Computed values

| Compound | Symmetry | Theory | Result | experiment |
|---|---|---|---|---|
| PbSc2Br4Cl4 | No. 3 | rev-vdW-DF2 | ρ 3.82 g/cm³ | - |
| Rb2BiCl3F2 | No. 11 | r2SCAN+rVV10 | ρ 4.36 g/cm³; E_coh 3.49 eV per atom | - |
| Rb(AsF3)(BF4) | P1 | r2SCAN meta-GGA | ρ 3.20 g/cm³; decomposition energy (negative if stable) 21 meV/atom; E_coh 4.44 eV per atom | - |
| LiZn4N3 | No. 166 | r2SCAN meta-GGA | ρ 5.78 g/cm³; E_coh 2.84 eV per atom | - |
| AgScSe2 | No. 160 | r2SCAN meta-GGA | ρ 5.42 g/cm³; decomposition energy (negative if stable) 8 meV/atom; E_coh 4.26 eV per atom | AgScSe2 (orthorhombic, AgErSe2 type, P212121): density = 5.33 g/cm³ (X-ray density) |
| PtI2Br2 | I4/mmm | rev-vdW-DF2 | ρ 6.87 g/cm³; decomposition energy (negative if stable) 198 meV/atom; Fermi-level density of states 1.59 per eV per atom | - |
| Mo2H3 | No. 164 | r2SCAN meta-GGA | ρ 8.38 g/cm³; decomposition energy (negative if stable) 1 meV/atom; E_coh 3.65 eV per atom; Fermi-level density of states 0.29 per eV per atom | - |
| CsSnBr2Cl | P4/mmm | r2SCAN+rVV10 | ρ 4.03 g/cm³; decomposition energy (negative if stable) 14 meV/atom; E_coh 3.17 eV per atom | - |
| CaCd3In4 | No. 123 | DFT (PBE) | ρ 6.79 g/cm³; decomposition energy (negative if stable) 32 meV/atom; E_coh 1.81 eV per atom; Fermi-level density of states 0.42 per eV per atom | - |
| Rb2AgNbS4 | No. 70 | r2SCAN+rVV10 | ρ 3.59 g/cm³; decomposition energy (negative if stable) -10 meV/atom; E_coh 4.18 eV per atom | - |
| Tl2PbSe3 | No. 139 | r2SCAN meta-GGA | ρ 8.37 g/cm³; decomposition energy (negative if stable) 39 meV/atom; E_coh 2.87 eV per atom; Fermi-level density of states 0.37 per eV per atom | - |
| CdPtF6 | No. 148 | r2SCAN meta-GGA | ρ 6.34 g/cm³; decomposition energy (negative if stable) -87 meV/atom; E_coh 3.43 eV per atom | density = 6.28 g/cm³ (LiSbF6 type, powder) |
| InP3 | No. 166 | r2SCAN meta-GGA | ρ 4.23 g/cm³; E_coh 3.28 eV per atom; Fermi-level density of states 0.10 per eV per atom | - |
| LaHg2I3 | No. 63 | r2SCAN+rVV10 | ρ 6.81 g/cm³; decomposition energy (negative if stable) 87 meV/atom; E_coh 2.77 eV per atom | - |
| ThBeSi | P4/nmm | r2SCAN+rVV10 | ρ 7.95 g/cm³; decomposition energy (negative if stable) 309 meV/atom; E_coh 5.40 eV per atom; Fermi-level density of states 0.54 per eV per atom | - |
| LaThBeSi3 | No. 20 | r2SCAN+rVV10 | ρ 6.42 g/cm³; decomposition energy (negative if stable) 11 meV/atom; E_coh 5.52 eV per atom; Fermi-level density of states 0.41 per eV per atom | - |